First-principles data

formula  symmetry  system  functional  result
Pt<sub>6</sub>GaGe  No. 121  under biaxial strain of -0.8% in the (001) plane  r2SCAN meta-GGA  density of states within about 0.2 eV of the Fermi energy 0.537 states/eV per atom; E(ε) − E(0) 1.333 meV atom⁻¹; ⟨σ<sub>∥</sub>⟩ (tension positive) -1.805 GPa
FePt<sub>2</sub>Ga  No. 139  uniaxial strain ε = +2% along [001]  PBEsol+SOC  density of states within about 0.2 eV of the Fermi energy 0.812 states/eV per atom; maximum local spin moment 2.890 μ_B; magnitude of the largest atomic orbital magnetic moment 0.036 μ_B
AuIn  Pnma  +3.6% uniaxial strain along [100]  rev-vdW-DF2  density of states within about 0.2 eV of the Fermi energy 0.317 states/eV per atom
ScPd<sub>6</sub>Bi  No. 123  -  BEEF-vdW  density of states within about 0.2 eV of the Fermi energy 0.358 states/eV per atom
Ti<sub>2</sub>NbHfSi<sub>4</sub>  No. 47  -  DFT-LDA  density of states within about 0.2 eV of the Fermi energy 0.546 states/eV per atom
MgHfPtZn  P42/mmc  +3.6% biaxial strain in the (001) plane, other dimensions held  LDA (VWN)  density of states within about 0.2 eV of the Fermi energy 0.493 states/eV per atom
U<sub>2</sub>IrC<sub>2</sub>  No. 139  -  DFT-LDA  density of states within about 0.2 eV of the Fermi energy 1.740 states/eV per atom; spin polarization around the Fermi energy 37.04 %; maximum local spin moment 0.425 μ_B
UHg<sub>2</sub>  No. 191  under biaxial strain of +3.6% in the (0001) plane  DFT-LDA  density of states within about 0.2 eV of the Fermi energy 1.782 states/eV per atom; Fermi velocity averaged over the Fermi surface 1.818 10⁵ m/s; spin polarization around the Fermi energy 58.15 %; maximum local spin moment 2.555 μ_B
PtCu6  Fmmm  on the lattice of CoCu6  GGA-PBEsol  density of states within about 0.2 eV of the Fermi energy 0.315 states/eV per atom
D022 niobium trialuminide  -  under biaxial strain of +2% in the (110) plane  GGA-PBEsol  density of states within about 0.2 eV of the Fermi energy 0.170 states/eV per atom; Fermi velocity averaged over the Fermi surface 2.861 10⁵ m/s; E(ε) − E(0) 12.68 meV atom⁻¹; ⟨σ<sub>∥</sub>⟩ (tension positive) 6.217 GPa
BaYBi  No. 139  -  GGA-PBEsol  density of states within about 0.2 eV of the Fermi energy 1.441 states/eV per atom
W<sub>2</sub>Co<sub>3</sub>Ag<sub>3</sub>  No. 38  at 7.5 gigapascals  DFT-LDA  density of states within about 0.2 eV of the Fermi energy 0.961 states/eV per atom
Cr<sub>4</sub>AuGeC<sub>2</sub>  No. 187  -  PBEsol+SOC  density of states within about 0.2 eV of the Fermi energy 0.962 states/eV per atom
In<sub>3</sub>N<sub>2</sub>As  No. 119  -  r2SCAN meta-GGA  density of states within about 0.2 eV of the Fermi energy 0.145 states/eV per atom
Ag2Cu2Zn  R-3m  on the lattice of Pt2Cu2Zn  GGA-PBEsol  density of states within about 0.2 eV of the Fermi energy 0.267 states/eV per atom
Nb  Im-3m  -0.8% biaxial strain in the (110) plane  optB88-vdW  density of states within about 0.2 eV of the Fermi energy 1.611 states/eV per atom; Fermi velocity averaged over the Fermi surface 5.380 10⁵ m/s; E(ε) − E(0) 0.843 meV atom⁻¹; ⟨σ<sub>∥</sub>⟩ (tension positive) -1.026 GPa